Computed values

Crystal & Symmetry & Theory & Mean electron effective mass [electron masses] \\
\hline
In3GaV4O16 & C2 & SCAN+rVV10 & 2.17 \\
ZnPSeS2 & C2/m & DFT (LDA) & 0.22 \\